Computed values

Task: estimate the SOGGA result for Pd$_3$Pt$_3$NiSn in No. 38.
Answer: volume 14.6 Å³ per atom

Q: What does PET-OMat-S (machine-learned potential) give for TaRh$_8$ in No. 139?
A: The volume is 14.4 Å³ per atom.

Q: What does r2SCAN meta-GGA give for NbMoPtAl$_5$ in No. 25?
A: The volume is 15.3 Å³ per atom.

Task: estimate the vdW-DF3-opt2 result for Hf$_2$FePtSb$_2$ in No. 122.
Answer: volume 19.9 Å³ per atom